Calculated properties

Compound, Symmetry, Case, Theory, Remark, Result
MoSi2, I4/mmm, "V impurity, Δμi ≤ 0 and vacancy E_f ≥ 0 as the only bounds on the rich limits, no limits from other compounds", PBEsol on r2SCAN geometries, not checked against measurements; may not be converged with the cell's size; this route is in doubt, "equilibrium interstitial diffusion activation energy Q in the Mo-rich limit, measured from its lowest-energy site 6.52 eV; equilibrium interstitial diffusion activation energy Q in the Si-rich limit, measured from its lowest-energy site 8.33 eV"
GeSe with an amorphous structure, -, "reaction Ge-Ge + HF → Ge-F + H-Ge of one molecule with one Ge-Ge bond, d(Ge–Ge) = 2.62 Å, site selected for a low-lying TS, attacked Ge (2 Se + 2 Ge), leaving Ge (1 Se + 2 Ge, at 81° and 101° to the bond)", rev-vdW-DF2 on r2SCAN+rVV10 geometries, "barely checked against measurements; a learned potential made the glass; other bonds change too; probably about 0.2 eV too low, to judge by coupled cluster on molecules", TS energy (relative to the isolated molecule and bare glass) 0.95 eV; activation energy Ea from the lowest-energy pre-reaction state at the bond 0.66 eV
gaseous SbMe2(NHtBu), -, name: (tert-butylamido)dimethylantimony, G0W0@ωB97X-D3(BJ)//ωB97X-D3(BJ), not checked against measurements, "binding energy of the occupied level numbered 14 from the HOMO, degenerate sets counted once 22.1 eV; binding energy of the occupied level numbered 15 from the HOMO, degenerate sets counted once 22.5 eV; binding energy of the occupied level numbered 16 from the HOMO, degenerate sets counted once 23.9 eV; binding energy of the occupied level numbered 17 from the HOMO, degenerate sets counted once 27.0 eV"
overlayer of CH3 on Al-terminated NiAl(100), -, supercell area of 1.0 nm², rev-vdW-DF2, "a forced packing, past saturation", "work function at an adsorbate density of 12.1 nm⁻² 5.02 eV; adsorbate Bader charge, averaged over the adlayer, at 12.1 adsorbates/nm² -0.67 e"
wurtzite AlN, P63mc, "Hf on Al's site next to a vacancy of N, in its lowest form at each charge", r2SCAN, not checked against measurements, (0/-) level relative to the valence band maximum 3.75 eV; linear pressure coefficient of ε(0/-1) − E_VBM 7 meV/GPa; pressure coefficient of the depth of the (0/-1) charge transition level below the conduction band edge 35 meV/GPa
(0001) face of beta-Si3N4 carrying 6.0 NH2 sites and 6.0 NH sites per nm², -, "band of the symmetric N-H stretch of NH2 bonded to Si (one mode per cell) at the reacting site after the step N-HfCl(NH2)2* + NH3 → N-Hf(NH2)3* + HCl (earlier: HfCl4 binds at N-H and loses Cl as HCl, then NH3 replaces the grafted group's Cl with NH2, releasing HCl (twice)), 1.5 nm² surface cell", PBEsol, such values missed their lab check in r2SCAN+rVV10; the product may have lower forms, harmonic wavenumber 3379 cm-1
gaseous Zr(SiMe3)(OMe)3, -, name: trimethoxo(trimethylsilyl)zirconium, G0W0@ωB97X-D3(BJ)//ωB97X-D3(BJ), not checked against measurements, "binding energy of the occupied level numbered 7 from the HOMO, degenerate sets counted once 13.8 eV; binding energy of the occupied level numbered 8 from the HOMO, degenerate sets counted once 14.7 eV; binding energy of the occupied level numbered 9 from the HOMO, degenerate sets counted once 15.1 eV; binding energy of the occupied level numbered 10 from the HOMO, degenerate sets counted once 15.4 eV; binding energy of the occupied level numbered 11 from the HOMO, degenerate sets counted once 15.5 eV; binding energy of the occupied level numbered 12 from the HOMO, degenerate sets counted once 15.5 eV"
elementary step RhCl(CO)* → RhCl* + CO* on Rh(211) in the presence of 5.6 preadsorbed CO per nm², -, supercell area of 1.07 nm², harmonic transition-state theory on rev-vdW-DF2, this method missed its lab check on clean surfaces' barriers; the saddle has no imaginary mode on a rigid slab; the saddle is mainly another motion than the bond's breaking, "log10 of the reverse rate constant in s⁻¹ at 300 °C, per site at unit coverages 10.7"
GaN, -, "manganese–arsenic complex (Mn_{Ga}–As_{N}), charge +1, spin 3/2, about Cs symmetry, nucleus: Mn with 3 N at 1.89 to 1.90 Å and 1 As at 2.28 Å, part of the defect and with the most spin", PBEsol on HSE06 geometries, not checked against measurements, nuclear quadrupole coupling constant of ⁵⁵Mn -73.7 MHz
hydroxylated monoclinic ZrO2(-111) surface (4.5 bridging OH/nm²), -, "B atom (bonded to 3 F, and to O of the surface) of intact adsorbed BF3, areal coverage of 0.75 per square nanometer", r2SCAN on r2SCAN+rVV10 geometries, a bond of the surface opens, "initial-state Bader charge of B (no core hole) 2.45 e; B Bader charge (core-hole state, incl. hole charge) 2.28 e; extra electrons in the adsorbate's Bader volumes with the core hole relative to the ground state (overestimate of charge transfer) 0.50"
Ag3Sn, Pmmn, "D0ₐ-type (b < c < a), uniaxial tensile stress along [001]", r2SCAN, -, frequency of the softest non-translational phonon mode in a small supercell under 12.5% tensile strain (negative values denote imaginary modes) 0.84 THz; frequency of the softest non-translational phonon mode in a small supercell under 15% tensile strain (negative values denote imaginary modes) 0.67 THz
non-crystalline Ga-Zn oxide of metal composition Ga:Zn = 1:2, -, "O atom (bonded to 1 Ga and 2 Zn; 2.83 Å from the defect) at interstitial H (charge +1; as a hydroxyl; nearest metals Zn at 2.3 Å, Zn at 2.4 Å, Ga at 2.5 Å, Zn at 2.5 Å and Zn at 2.5 Å)", r2SCAN, "not checked against measurements; a learned potential made the glass; without the cell's charged background, about 0.2 eV higher per unit of positive charge; with the core hole its sign may differ", "O 1s binding energy shift in the initial-state approximation, relative to the O mean in the pristine film -0.17 eV; initial-state O 1s core-level shift (CLS) from the same atom's binding energy in the pristine structure 0.24 eV"
monoclinic HfO2(-111) with hydroxyl coverages of 2.3 OH/nm² (terminal) and 2.3 OH/nm² (bridging), -, "reaction O-H* + WCl5 → O-WCl4* + HCl (first ligand exchange), 1.31 nm² supercell", rev-vdW-DF2//r2SCAN+rVV10, not checked against measurements; other bonds change too, reactant adsorption energy (negative if bound) -2.88 eV
alpha-Al2O3, R-3c, "La on Al's site next to interstitial O, charge +2, spin 1, about C1 symmetry, nucleus: O with 1 O at 1.32 Å, 1 Al at 1.79 Å and 1 La at 2.52 Å, part of the defect, 3.96 Å from the atom with the most spin", r2SCAN on HSE06 geometries, -, ¹⁷O quadrupole coupling constant 13.9 MHz; local spin population from Voronoi analysis 0.454 electrons
one adsorbed Hf atom on an Ir(100) substrate, -, -, transition-state theory on PBEsol with r2SCAN+rVV10's prefactor, the same calculation in r2SCAN+rVV10 missed its lab check on barriers, hopping rate per path in the easiest direction at 25 °C 6.2e-10 s⁻¹; hopping rate per path in the easiest direction at 100 °C 1.3e-05 s⁻¹; hopping rate per path in the easiest direction at 250 °C 1.1 s⁻¹; hopping rate per path in the easiest direction at 400 °C 610 s⁻¹
the aqueous cleavage of the Si-N bond of Si(SiH3)2(NH2)-NHSiH3 (a cluster model of silicon-rich nitride) by water (helped by H3PO4), -, "3 further explicit waters, etchant at 1 mol/L, associative path", r2SCAN-D4/SMD//B3LYP-D4, "this method missed its lab check; probably overstates the barrier, as another protonated group would leave first; ωB97M-V's Si-N barriers are far below those from measured etch rates", "free energy of activation ΔG_act (25 °C, max. rise from reactants or any prior minimum) 39.2 kJ mol⁻¹; per-bond log10 TST rate (rate in s⁻¹) for 1 M etchant at T = 25 °C 5.9"
Al2O3 on In0.5Ga0.5As(001) with As termination, -, "As atom (bonded to 1 As at 2.44 Å, 1 Al at 2.46 Å, 1 Ga at 2.60 Å and 1 In at 2.70 Å; 4.3 Å from the defect's centre; 1.2 Å into the In0.5Ga0.5As from the interface) at a regular As-As bond with added 2 H (charge +2; 1.1 Å into the In0.5Ga0.5As from the interface) in a stack", HSE06, one small model of the interface; the alloy is an ordered stand-in; atoms move off their sites, ground-state intrinsic atomic orbital (IAO) charge on the arsenic atom -0.14 e
"aqueous cleavage of the Si-O bond of Si-OH at a corner of the cube Si8O12, whose other corners bear H (a cluster model of SiO2) by OH⁻", -, "plus 3 explicit H2O, etchant conc. 1 M, proceeding associatively", PBE0-D3(BJ)/SMD//B3LYP-D4, this method missed its lab check, "free energy of activation ΔG_act (25 °C, max. rise from reactants or any prior minimum) 68.9 kJ mol⁻¹; per-bond log10 TST rate (rate in s⁻¹) for 1 M etchant at T = 25 °C 0.7"
C, Fd-3m, "substitutional mercury atom, charge +1, spin 3/2, about Td symmetry, nucleus: C with 3 C at 1.49 Å and 1 Hg at 1.94 Å, with the most spin, mean of 4 alike", r2SCAN on HSE06 geometries, in a test radical the isotropic part was over 25% off the all-electron value, A_iso(¹³C) 27.9 MHz; ¹³C anisotropic hyperfine parameter b (A∥ = a + 2b) 17.2 MHz
Ti2AlC, P63/mmc, "He migration by the interstitial mechanism, in the slowest direction, along [001]", r2SCAN + harmonic transition-state theory, not checked against measurements, log₁₀ D (D in m²/s) at 100 °C -60.2; log₁₀ D (D in m²/s) at 400 °C -36.0; log₁₀ D (D in m²/s) at 800 °C -24.8; activation energy for diffusion from the Arrhenius slope at 400 °C 4.02 eV; base-10 logarithm of the Arrhenius prefactor for diffusion in m²/s at 400 °C -5.9
"distorted, bare (100) slab of cubic TaN", -, "N atom (bonded to 2 C and Hf) of intact adsorbed Hf(NEtMe)4, areal coverage of 0.65 per square nanometer", r2SCAN ΔSCF on r2SCAN+rVV10 geometries, "not checked against measurements; the thin slab distorts; the surface is metastable, as it has a lower form; the slab is probably too thin, so it may be 0.4 eV off; the hole is probably overscreened in this small cell; a charge-transfer final state, so the main line may lie higher", "core-level N 1s binding-energy shift (relative to N bonded to 2 C and Hf in gaseous Hf(NEtMe)4, after adding the adsorbate-free surface's work function) -0.34 eV; final-state (screening) part of the N 1s shift (relative to N bonded to 2 C and Hf in gaseous Hf(NEtMe)4, after adding the adsorbate-free surface's work function) -1.41 eV"
gaseous PdH(hfac), -, name: (hexafluoroacetylacetonato)hydridopalladium, binary-encounter-Bethe (BEB) theory on Hartree-Fock orbitals with an ωB97M-V threshold, not checked against measurements, electron-impact ionisation rate coefficient for Maxwellian electrons at kT = 2 eV 1.9e-16 m³/s; electron-impact ionisation rate coefficient for Maxwellian electrons at kT = 3 eV 1.7e-15 m³/s; electron-impact ionisation rate coefficient for Maxwellian electrons at kT = 5 eV 1.4e-14 m³/s; electron-impact ionisation rate coefficient for Maxwellian electrons at kT = 10 eV 9.1e-14 m³/s
"In-Ga-Zn oxide (amorphous, 2:1:3 metal atomic ratio)", -, "O atom (bonded to 3 Zn; 4.00 Å from the defect) at an O vacancy with two H 3.6 and 3.9 Å away (charge +2; as one H on metal and a hydroxyl; the missing O was bonded to 1 In and 3 Zn; the metals nearest to the vacant site are Zn at 1.7 Å, Zn at 2.2 Å, Zn at 2.2 Å, In at 2.5 Å and Zn at 3.0 Å)", r2SCAN, "not checked against measurements; a learned potential made the glass; without the cell's charged background, about 0.2 eV higher per unit of positive charge; with the core hole its sign may differ", "O 1s binding energy shift in the initial-state approximation, relative to the O mean in the pristine film -0.18 eV; initial-state O 1s core-level shift (CLS) from the same atom's binding energy in the pristine structure -0.03 eV"
Ru(0001) with 1 ML of H in fcc sites, -, "C atom (in a molecule with no bond to the surface; bonded to 2 H and 2 C; one of 4 alike) of intact adsorbed HexSH, areal coverage of 0.99 per square nanometer", r2SCAN+rVV10, -, carbon–hydrogen bond length 1.10 Å; internuclear distance of the carbon-carbon bond 1.52 Å; vertical position with respect to the top non-H surface atom prior to adsorption 4.1 Å
2H-MoS2, P63/mmc, "C on S's site next to Re on Mo's site, 2H polytype, at the measured lattice, charge +1, Cs symmetry, local vibrational mode: the 3rd highest of 3", RPBE, -, harmonic wavenumber 592 cm-1
Si, -, "chromium–gold complex (Cr_{i}–Au_{Si}), lowest formation energy configuration for each q", DD-r2SCAN, -, "defect relaxation volume for q = 0 9.5 Å3; formation energy sensitivity to equibiaxial tensile strain in the (001) plane for the defect with charge 0, ∂E_form/∂ε -74 meV/%; strain sensitivity of the defect formation energy under [110] uniaxial tensile stress, signed minimum over orientations (q = 0) -69 meV/%; strain sensitivity of the defect formation energy under [110] uniaxial tensile stress, signed maximum over orientations (q = 0) -1 meV/%"
gaseous RhCp(CO)(OH2), -, name: aqua(carbonyl)(cyclopentadienyl)rhodium, G0W0@ωB97X-D3(BJ)//ωB97X-D3(BJ), not checked against measurements, "binding energy of the occupied level numbered 7 from the HOMO, degenerate sets counted once 12.9 eV; binding energy of the occupied level numbered 8 from the HOMO, degenerate sets counted once 13.4 eV; binding energy of the occupied level numbered 9 from the HOMO, degenerate sets counted once 13.9 eV; binding energy of the occupied level numbered 10 from the HOMO, degenerate sets counted once 14.0 eV; binding energy of the occupied level numbered 11 from the HOMO, degenerate sets counted once 14.6 eV; binding energy of the occupied level numbered 12 from the HOMO, degenerate sets counted once 14.9 eV"
bare W(110), -, "C atom (in C2H6N; bonded to 3 H and N; one of 2 alike) of the adsorbed product of the step Ta(NMe2)5 → Ta(NMe2)4* + NMe2*, coverage 0.88 per nm²", r2SCAN ΔSCF on r2SCAN+rVV10 geometries, "its lab check passed, but had no case like this; the product may have lower forms", BE(C 1s) relative to the Fermi edge with single-line experimental calibration 285.57 eV
beta-Ga2O3, C2/m, "C on O's site, threefold (two tetrahedral Ga neighbors) O site, charge -1, 1 unpaired electron", r2SCAN, -, C displacement from the ideal lattice site 0.08 Å
Si2H6 adsorbed on bare bixbyite In2O3(111), -, "coverage 0.56 per nm², intact", r2SCAN+rVV10, "at best metastable, as a reacted form is lower in r2SCAN+rVV10", surface distortion energy 0.03 eV; adsorbate strain energy (distortion/interaction analysis) 0.12 eV; adsorbate-surface interaction energy E_int at the adsorbed geometry -0.86 eV; nonlocal dispersion contribution to the adsorption energy -0.29 eV
"In-Ga-Zn oxide (amorphous, 3:2:1 metal atomic ratio)", -, "In atom (bonded to 6 O at 2.07 to 2.33 Å), defect-free quenched configuration #6", r2SCAN with semicore states, "such values missed their lab check, which had only other elements; a learned potential made the glass", C_Q(¹¹⁵In) 197 MHz
Cu, Fm-3m, "pair of substitutional silver (replacing copper) and interstitial boron atoms, 108-site supercell, pair separation 2.14 Å, 4 common host neighbors, B coordinated by 5 Cu", r2SCAN, not checked against measurements; the lone B has another site of nearly the same energy, pair binding energy (positive when binding is favorable) -0.326 eV